First-principles data

Y5S7 (C2/m), r2SCAN structure, axes b < c < a
functional: PBEsol + Boltzmann transport with a constant mean free path
remark: the same calculation in r2SCAN missed its lab check; so anisotropic that a polycrystal's value can lie far from the mean
1/(e·abs(mean RH)) at 295 K: 1.57 ×10²² cm⁻³
Hall mobility at 295 K normalized to a 1 nm mean free path: 0.624 cm² V⁻¹ s⁻¹

Al₈Mo₃ (C2/m) (001) plane, Al-terminated, no roughness or adsorbates, cut with its top layer 1.16 Å above the next (Mo) layer, primitive surface cell, cell with β = 101°
functional: r2SCAN + Boltzmann transport
remark: this method missed its lab check on pure metals
diffuse scattering fraction 1 - p (0 for specular scattering): 0.142
current-direction-averaged slope of film resistivity versus inverse thickness per surface, thick-film limit: 147.70 μΩ cm nm
(ρ_film − ρ0)·t/2 for a thick film with two identical surfaces, j ∥ [010]: 126.85 μΩ cm nm
(ρ_film − ρ0)·t/2 for a thick film with two identical surfaces, j ∥ [100]: 170.80 μΩ cm nm
diffuse scattering fraction 1 - p before relaxation (0 for specular scattering): 0.142
surface-scattering contribution to the resistivity–thickness product per surface, thick-film limit, for fully diffuse scattering (p = 0): 1043.03 μΩ cm nm

symmetrical tilt grain boundary (101̄3)[12̄10] in hcp ruthenium
functional: DFT-r2SCAN
maximum interstitial hole radius (hole center to nearest nucleus): 2.06 angstrom

amorphous HfO₂ with 6.7 OH/nm², MoCl5 adsorbed on a full inhibitor layer of (dimethylamino)trimethylsilane (bound by SiMe3(NMe2) + H* → SiC3H9* + C2H7N; 2.5 per nm²), supercell area of 1.19 nm²
functional: transition-state theory on r2SCAN+rVV10
remark: not checked against measurements; one patch of a glass that a learned potential made; with estimated vibrations
kB T² d ln k_des/dT for molecular desorption at 400 °C: 0.59 eV
base-10 logarithm of the Arrhenius A factor for non-dissociative desorption in s⁻¹ at 400 °C: 16.5
log10(k_des/s⁻¹) for molecular desorption at 250 °C: 10.8
log10(k_des/s⁻¹) for molecular desorption at 400 °C: 12.1
log10(k_des/s⁻¹) for molecular desorption at 550 °C: 12.9